Calculated properties

Ba2Ti6O11N2 (C2/m) was studied in r2SCAN, where its volume per atom equals 12.8 A^3/atom.